DFT results

Formula; Symmetry; Method; Remark; Energy relative to the composition-weighted average of AgScInAl and AgScCdAl in their Pmmm forms [meV atom⁻¹]
Ag4Sc4Cd3InAl4; Immm; r2SCAN-L; doubtful: it includes the strain energy of another functional's geometry; 3.379